crystal  symmetry  functional  result  measured
V₂BaSiO₈  P-3, no. 147  r2SCAN shifted to the HSE06 gap  refractive index extrapolated to infinite wavelength 1.96; ε_inf 3.83; n at 589 nm 2.01; optical anisotropy Δn in the long-wavelength limit 0.036; birefringence at 589 nm 0.036; V-number 27  -
Co₈La₃SrP₈  P4/mmm, no. 123  r2SCAN  log-log slope of magnetic moment versus volume 0.85; bulk modulus −V(∂P/∂V) 109 GPa  -
C₈H₁₀Br₂N₆O₂Zn  P-1, no. 2  r2SCAN+rVV10  E_above_hull 98 meV per atom; cohesive energy (E_coh) 4.67 eV per atom; calculated density 2.34 g cm⁻³  -
Cr₂AlTl₃Se₆  C2/m, no. 12  r2SCAN  Fermi-level density of states g(EF) in the presence of SOC 0.07 per eV per atom  -
Ga₃ZnY₄  Pmm2, no. 25  r2SCAN  E_form -0.6 eV per atom  -
Rh2ZnGa  Fm-3m  r2SCAN  orbital-resolved DOS at EF for Rh 4d (eV⁻¹ per Rh atom) 0.40; orbital-resolved DOS at EF for Zn 3d (eV⁻¹ per Zn atom) 0.013; orbital-resolved DOS at EF for Ga 4s (eV⁻¹ per Ga atom) 0.026; orbital-resolved DOS at EF for Ga 4p (eV⁻¹ per Ga atom) 0.13  -
SnGaCa₄  C2/c, no. 15  r2SCAN  ε′(633 nm) 0.47; optical dielectric constant (imaginary part, 633 nm) 15  -
CoFe₆  C2/m, no. 12  r2SCAN  D(EF) 0.55 per eV per atom  -
SrBO₃H  P2₁/c, no. 14  r2SCAN  E_form -2.6 eV per atom  -
FeRb₃F₆  Fm-3m, no. 225  r2SCAN+U  volume 19 Å³ per atom  -
HfFeAs  P4/nmm  r2SCAN  highest spin moment in any atom-centred sphere 2.70 μ_B  -
NaEuP4O12  P21/c  r2SCAN  electric field gradient Vzz at Na 0.69 ×10²¹ V/m²; quadrupole asymmetry parameter for sodium 0.69; size of the Na NMR quadrupolar coupling CQ 1.73 MHz; highest pure quadrupole resonance frequency of sodium 0.929 MHz  -
La₃Rh₂C₂N₃  I4/mmm, no. 139  r2SCAN  resistivity × MFP, worst axis 38.2 ×10⁻¹⁶ Ω m²  -
La2YMg3  P4/mmm  r2SCAN  mean Bader basin volume V_Bader of La 32.6 Å^3; mean Bader basin volume V_Bader of Y 24.6 Å^3; mean Bader basin volume V_Bader of Mg 30.3 Å^3  -
InNiLa  C2/m, no. 12  r2SCAN  average QTAIM charge of La 1.28 e; average QTAIM charge of Ni -0.81 e; average QTAIM charge of In -0.47 e  -
AuPd₁₄Nb  P4/mmm, no. 123  r2SCAN  Nb–Pd nearest-neighbor distance 2.72 Å; closest Pd–Pd contact distance 2.75 Å; Pd–Au nearest-neighbor distance 2.78 Å  -
Au₆RhMn₂  C2/m, no. 12  r2SCAN  unscreened plasma frequency 3.92 eV; r.m.s. Fermi speed 5.95 ×10⁵ m/s; ρ0 × λ 19.9 ×10⁻¹⁶ Ω m²; minimum plasma energy ħω_p 3.56 eV; highest plasma frequency ωp in any direction 4.42 eV; ρ0λ along the best axis 15.9 ×10⁻¹⁶ Ω m²  -
Mn₂P₂O₇  P2₁/c, no. 14  r2SCAN+U shifted to the HSE06 gap  index of refraction at 17° to the a-axis for a wavelength of 589 nm 1.69; refractive index at 589 nm for light polarized along b 1.71; principal index of refraction at λ = 589 nm with vibration direction 24° from c 1.71  Mn2P2O7 (C2/m): refractive index = 1.695 (at 589 nm)
Sn₁₂CaCs₁₀  I-43m, no. 217  r2SCAN  E_above_hull 12 meV per atom; cohesive energy (E_coh) 2.51 eV per atom; calculated density 4.44 g cm⁻³; formation energy with SOC -0.425 eV per atom  -
Ru₂ZrHf₃  P4/mmm, no. 123  r2SCAN  stiffness matrix element C11 309 GPa; stiffness matrix element C12 81.9 GPa; stiffness matrix element C13 89.1 GPa; stiffness matrix element C33 221 GPa; stiffness matrix element C44 80.6 GPa; stiffness matrix element C66 64.0 GPa  -
Cu₂Cs₂Sb₂Se₅  P-1, no. 2  r2SCAN+rVV10  hydrostatic pressure coefficient of the energy gap -39.2 meV/GPa; calculated band gap volume deformation potential 0.85 eV; calculated direct band gap deformation potential ∂Eg,dir/∂ln V 0.92 eV; bulk modulus −V(∂P/∂V) 21.6 GPa  -
AmYbBa₂O₆  C2/m, no. 12  r2SCAN  net magnetization 0.0 Bohr magnetons per atom  -
Al₈V₅  Cm, no. 8  r2SCAN  closest V–V contact distance 2.56 Å; V–Al nearest-neighbor distance 2.59 Å; closest Al–Al contact distance 2.64 Å  -
RuCaB₄  Pbam, no. 55  r2SCAN  unscreened Drude ħω_p 2.86 eV; minimum principal-axis bare plasma energy ħω_p,min 1.73 eV; lowest volume plasmon energy Ep 19.27 eV; solar absorptance of an opaque sample 54 %; light transmittance τv of a 10 nm layer 31 %; spectral extent of optical hyperbolicity 0.10 eV  -
K₄Rb₃CsI₈  R-3m, no. 166  r2SCAN+rVV10  average QTAIM charge of Cs 0.80 e; average QTAIM charge of Rb 0.82 e; average QTAIM charge of K 0.83 e; average QTAIM charge of I -0.82 e  -
Mn₃B  Cmcm, no. 63  r2SCAN  unscreened plasma frequency 1.89 eV; r.m.s. Fermi speed 2.53 ×10⁵ m/s; ρ0 × λ 36.2 ×10⁻¹⁶ Ω m²; minimum plasma energy ħω_p 1.62 eV; highest plasma frequency ωp in any direction 2.15 eV; ρ0λ along the best axis 28.7 ×10⁻¹⁶ Ω m²  -
MgV₂O₅B  Pbam, no. 55  r2SCAN+U shifted to the HSE06 gap  refractive index na at 589 nm 3.56; refractive index at 589 nm for light polarized along b 3.30; c-axis refractive index at 589 nm 1.97  -
Ga₅Ag₇Ca  Imm2, no. 44  r2SCAN  calculated electronic band gap 0.0 eV  -
Co₂Hf₂Sc  P4/mbm, no. 127  r2SCAN  Fermi-level density of states g(EF) in the presence of SOC 0.94 per eV per atom; cohesive energy with SOC 5.24 eV per atom  -
Fr3NpF7  Cm  r2SCAN+U  net magnetization 0.3 Bohr magnetons per atom  -
PdMgY₂O₆  P2₁/c, no. 14  r2SCAN shifted to the HSE06 gap  refractive index extrapolated to infinite wavelength 2.22; ε_inf 4.95; n at 589 nm 2.32; optical anisotropy Δn in the long-wavelength limit 0.042; birefringence at 589 nm 0.046; V-number 17  -
AlZn₂Hf₂  Cmmm, no. 65  r2SCAN  volume 17 Å³ per atom  -